Q: What does DFT-PBEsol give for ordered Ba₀.₇₅Sr₀.₂₅Te (space group Pm-3m)?
A: The D_calc is 5.170 g/cm³, the ⟨d_NN⟩ is 3.436 Å, the unit cell dimension a is 6.871 Å, the average distance from Ba to its 6 nearest neighbors is 3.436 Å and the average distance from Sr to its 6 nearest neighbors is 3.436 Å.

Q: What does PET-OMAD-S (machine-learned potential) give for AlB2-type VB2 (space group P6/mmm) (+0.75% uniaxial strain along [11-20])?
A: The lowest optical-branch frequency at the BZ center (negative for an imaginary mode) is 458.3 cm⁻¹.

Q: What does DFT-PBEsol give for ZrAu₂ (space group I4/mmm)?
A: The compression modulus is 168 GPa.

Task: estimate the PET-MAD-S 1.6+D3(BJ) (machine-learned potential) result for ordered Sc₀.₅Al₀.₅N (space group P-4m2) (-0.8% biaxial strain parallel to (001)) (remark: without LO-TO splitting).
Answer: highest-frequency Γ mode without LO–TO splitting 700 cm⁻¹